Computed values

Crystal & Symmetry & Case & Functional & Remark & Result \\
\hline
methylated amorphous SiO2 (a model of SiOCH), with 2.8 Si-CH3 and 1.4 OH per nm² & - & inhibitor layer of 1,3-dimethylimidazol-2-ylidene (bound by IMe + H* → C5H9N2*), 1.45 nm² cell & HSE06-D3(BJ)//r2SCAN+rVV10 & r2SCAN+rVV10 missed its lab check on layers' densities and losses; one more molecule would fit; one patch of a glass that a learned potential made; the slab may have a lower form; this layer may not form & mean reaction energy of the molecules added between 0 and 0.7 per nm² -1.59 eV; mean reaction energy of the molecules added between 0.7 and 1.4 per nm² -0.92 eV \\
HfN & Fm-3m & Si migration by the vacancy mechanism, on Hf's site, paired with a vacancy of Hf, rich limits set by the pure elements or spontaneous vacancies, ignoring other compounds & PBEsol on r2SCAN geometries & the same calculation in r2SCAN missed its lab check; diffusion in real samples may be far faster & Hf-rich activation energy for diffusion via equilibrium vacancies 6.03 eV; N-rich activation energy for diffusion via equilibrium vacancies 4.14 eV \\
ScF3(100) at its sixfold site & - & reaction Sc(CH3)2* + F* → Sc vacancy + ScF(CH3)2(g) at a top Sc atom (originally bonded to 6 F), 1.62 nm² cell & rev-vdW-DF2//r2SCAN+rVV10 & not checked against measurements; includes a rearrangement of the surface; the vacancy's form may be peculiar to r2SCAN+rVV10 & desorption energy of the etching product 4.03 eV \\
SiH$_{3}$O⁺ (rearranged structure) + SiF$_{3}$⁻ ion-pair channel of electron collisions with SiF$_{3}$(OSiH$_{3}$) in the gas phase & - & - & ωB97M-V//ωB97X-D3(BJ) & not checked against measurements & thermochemical threshold at 0 K 9.78 eV \\